Computed values

| compound | space group | method | volume [A^3/atom] |
|---|---|---|---|
| Tl3InCl4 | Pmm2 | r2SCAN+rVV10 | 29.2 |